[r2SCAN] cubic SrBaGe2O6 [Fm-3m] (remark: doubtful): theoretical bandgap energy = 0.38 eV
[MACE-MPA-0 (machine-learned potential)] Cu2Ag [Cmcm]: bulk modulus B0 = 106 GPa